We ran r2SCAN+rVV10 on Ru2NiCu(110) (space group No. 123) (slab thickness = 5.4 Å) and found that its surface energy is 2.97 J/m².
We ran DFT (r2SCAN) on Fe2Mo(10-10) (space group No. 194) (slab thickness = 8.0 Å) (remark: doubtful) and found that its surface energy is 2.64 J/m².
When a Bi-for-Ge substitution (Bi_Ge) (site 1 of 2) in Ag4CdGe2S7 (space group No. 9) (1 out of 4) is calculated with AK13, the calculated widest gap near the Fermi level is 1.587 eV and the calculated gap between filled and empty levels is 0.000 eV.
We ran MS-PBEl on Pd6Te5S (space group No. 155) and found that its calculated band gap is 0.00 eV.
When Ti3Fe4Ga(110) (space group No. 123) (slab thickness = 6.2 Å) is calculated with DFT-PBEsol, the net magnetic moment is 0.39 μB per atom.
When Pt2CuAl (space group No. 139) is calculated with DFT (r2SCAN), the formation energy is -0.76 eV per atom.
We ran hybrid DFT (HSE06) on a Bi-for-In substitution (Bi_In) in wolframite-type indium vanadate (1 out of 4) and found that its lattice constant a is 4.796 Å, its lattice constant b is 5.658 Å, its lattice constant c is 4.992 Å, its mean distance from the doped site to its 6 nearest neighbours is 2.363 Å and its change in volume per atom is 3.364 %.
When CuInSnTe3Se (space group No. 1) is calculated with hybrid DFT (HSE06), the formation energy is -0.36 eV per atom.
We ran r2SCAN+rVV10 on As substituting for Ge in MnGaGe (space group P4/nmm) (1 in 8) (remark: doubtful: it includes the strain energy of another functional's geometry) and found that its substitution energy is -0.16 eV.
When a neutral Ti vacancy (V_Ti) (next to 1 C and 5 N) in Ti4CrCN4 (space group No. 12) (30 atoms per supercell, pure elements as reference) is calculated with hybrid DFT (HSE06) (remark: not the ground state; doubtful: it includes the strain energy of another functional's geometry), the formation energy is 3.95 eV.
We ran hybrid DFT (HSE06) on a neutral native B interstitial (B_i) in ScAl2B3N6 (space group No. 8) (cell size N_atoms = 36) and found that its calculated widest gap near the Fermi level is 1.485 eV and its calculated gap between filled and empty levels is 0.000 eV.
We ran rMS-RPBEl on ScAl4As3Se3 (space group No. 25) and found that its volume is 26.4 Å³ per atom.
We ran BLYP on Y4Pd2Ag(10-11) (space group No. 166) (slab thickness = 4.2 Å) and found that its work function is 1.39 eV.
We ran DFT (r2SCAN) on a Zr-for-Nb substitution (Zr_Nb) in Ti2NbB4 (space group No. 71) (1 out of 5) and found that its density of states within about 0.4 eV of the Fermi level is 0.295 states/eV per atom.
When a neutral Co vacancy (V_Co) in shandite-type Co3Sn2Se2 (28 atoms per supercell, pure elements as reference) is calculated with hybrid DFT (HSE06) (remark: doubtful: it includes the strain energy of another functional's geometry), the formation energy is 0.43 eV.
We ran MS1 on MnCoPtGa(110) (space group No. 216) (slab thickness = 8.4 Å) and found that its density of states within about 0.2 eV of the Fermi level is 0.389 states/eV per atom, its spin polarisation near the Fermi level is 12.00 % and its largest spin moment on one atom is 3.964 μB.
We ran rVV10 on NbAsSe5 (space group P21/m) (remark: without LO-TO splitting) and found that its highest zone-center phonon frequency is 282 cm⁻¹.
We ran DFT (r2SCAN) on Sc6RuCo(100) (space group No. 139) (slab thickness = 8.9 Å) (remark: doubtful) and found that its work function is 3.44 eV.
When ZrGe3(001) (space group No. 63) (slab thickness = 7.6 Å) is calculated with DFT (LDA), the calculated band gap is 0.00 eV.
We ran DFT (r2SCAN) on a neutral In vacancy (V_In) (next to 1 As and 3 P) in In4P3As (space group No. 25) (32 atoms per supercell, pure elements as reference) and found that its formation energy is 4.74 eV.
We ran MGGAC on CuHgInTe3(010) (space group No. 8) (slab thickness = 11.1 Å) and found that its calculated band gap is 1.29 eV.
When Ir2AlInO8 (space group No. 2) is calculated with mBEEF, the density of states within about 0.4 eV of the Fermi level is 0.428 states/eV per atom and the energy of mixing from IrInO4 and IrAlO4 in the P21/c structure is 26.33 meV/atom.
When a Sn-for-Pb substitution (Sn_Pb) in LaPdPb (space group No. 157) (1 out of 9) is calculated with hybrid DFT (HSE06), the density of states within about 0.4 eV of the Fermi level is 0.307 states/eV per atom.
When BeZnS2 (space group Cm) is calculated with hybrid DFT (HSE06), the calculated band gap is 3.89 eV.